First-principles data

1. C transport along the (20$\bar{2}$1)/[1$\bar{2}$10] symmetric tilt grain boundary in hexagonal close-packed Ru: PBEsol (remark: the same calculation in r2SCAN missed its lab check) segregation energy, E$_{seg}$, with respect to the most stable bulk site in Ru (negative for attraction) -1.34 eV